compound & symmetry & case & experimental value & functional & remark & result \\
\hline
an isolated pair of neutral Sb and Pb atoms & - & lowest electronic state found, relative to the separate atoms & - & scalar-relativistic PBE0 & not checked against measurements; lacks spin-orbit coupling, which matters here & interaction energy (2 Å apart) 2.996 eV; interaction energy (2.2 Å apart) -0.325 eV; interaction energy (2.4 Å apart) -1.580 eV \\
ZB indium monoarsenide & - & substitutional carbon impurity at the indium site, defect charge +1, carrier-phonon scattering not included & - & PBEsol (partly with r²SCAN force constants) + T-matrix and Boltzmann transport & the same calculation in r2SCAN missed its lab check on dopants that give free carriers; the defect's scattering is probably a little low; from a small supercell, whose images affect the defect strongly; the host's gap nearly or wholly closes in this functional & threshold defect concentration (lowering the lattice thermal conductivity at 300 K by 10%) 1.1e+19 cm⁻³; threshold defect concentration (lowering the lattice thermal conductivity at 300 K by 50%) 2.1e+20 cm⁻³ \\
TaCl$_5$/TiN(100), clean surface & - & molecularly adsorbed at 0.86 per nm² & - & r²SCAN+rVV10 & - & net Bader charge on the adsorbate -1.00 e; work function change on adsorption 1.97 eV \\
amorphous Al2O3 with 7.2 OH per nm² & - & reaction O-H* + Ru(EtCp)(dmpd) → O-Ru(EtCp)* + Hdmpd (Ru(EtCp)(dmpd) = (2,4-dimethylpentadienyl)(ethylcyclopentadienyl)ruthenium), 1.11 nm² cell & - & ωB97M-V//r²SCAN+rVV10 & r2SCAN+rVV10 missed its lab check on barriers; crowded by its periodic images; one patch of a glass that a learned potential made; the slab has a lower form & activation barrier (from the adsorbed state) 1.36 eV; transition-state energy (relative to the separated reactants) 0.03 eV \\
B4 zinc monoxide & - & substitutional phosphorus impurity at the oxygen site, charge 0, spin 1/2, about C1 symmetry, nucleus: Zn with 3 O at 1.94 to 1.97 Å and 1 P at 2.27 Å, 2.27 Å from the atom with the most spin & - & DD-PBE0 on HSE06 geometries & the isotropic part lacks core polarization & isotropic ⁶⁷Zn hyperfine coupling a 15.8 MHz; axial ⁶⁷Zn hyperfine coupling b (A∥ = a + 2b) 5.76 MHz \\
free-standing pristine monolayer GaS & - & - & - & HSE06+rVV10 on r²SCAN+rVV10 geometries & - & highest filled level relative to the vacuum -6.94 eV; lowest empty level relative to the vacuum -3.62 eV \\
gas-phase reaction Cu(dmamp)2 → Cu(dmamp) + dmamp & - & dmamp: 1-dimethylamino-2-methyl-2-propoxo & - & ωB97M(2)//PBE0-D3(BJ) & not checked against measurements & bond dissociation enthalpy at 298 K 351.1 kJ/mol \\
molybdenum (Mo) & Im$\bar{3}$m & (523) surface plane, stepped surface with (211) terraces, unreconstructed & Mo (bcc, Im-3m): mean surface energy = 2.2 J/m² & RPBE on rescaled PBEsol geometries & not checked against measurements & surface energy 2.82 J/m² \\
polar orthorhombic (Pca21) HfO$_2$ with La on 6.25% of the cation sites and compensating vacancies on 1.56% of the O sites & - & coherently strained (001) film, +1% biaxial, disorder represented by one Hf$_{30}$La$_2$O$_{63}$ quasirandom cell, single ferroelectric domain, 1-axis long, 3-axis parallel to the fluorite-referenced polarization & - & LDA & not checked against measurements & elastic constant C44 89 GPa; elastic constant C55 82 GPa; elastic constant C66 114 GPa \\
bare monoclinic HfO2(-111) & - & ligand transfer O* + NbF5 → O-NbF4* + F*, which hands F to a top Hf atom (originally bonded to 6 O), 1.31 nm² cell & - & r²SCAN+rVV10 & - & length of the new F-Hf bond in the product 1.92 Å; length of the new Nb-O bond in the product 1.83 Å \\
B in place of one Si atom 1.5 Å below the Si-terminated CoSi2(111) surface & - & - & - & BEEF-vdW on rescaled rev-vdW-DF2 geometries & the same calculation in rev-vdW-DF2 missed its lab check on pure metals; the thin clean slab is slightly more stable with its upper planes slid; reference state: a whole plane shifted sideways, so it may depend on the slab's size & segregation energy (from the like site 6.1 Å deep, negative if this site is favored) -0.01 eV \\
diamond cubic Si & Fd-3m & B on Si's site next to interstitial Mn, charge 0, spin 2, about Cs symmetry, nucleus: Si with 4 Si at 2.35 to 2.36 Å, 4.8 Å from the atom with the most spin, mean of 2 alike & - & DD-PBE0 on HSE06 geometries & - & net spin on the atom (in its Voronoi cell) 0.021 electrons \\